silicon vacancy (V_Si) near the interface of SiO2 with (001)-oriented Si0.75Ge0.25 coherently strained to silicon, 3.3 Å into the Si0.75Ge0.25 from interface 2, at a site bonded to 1 Ge + 3 Si | DFT (r2SCAN) (remark: one site in one model; one charge is only metastable; the defect moves or rebonds away from this site; a nearby site is lower; a lower state of another sort isn't counted; not converged with the cell's size; the same calculation in HSE06 missed its lab check) | E(+2/0) − EV, with EV of Si0.75Ge0.25 -0.16 eV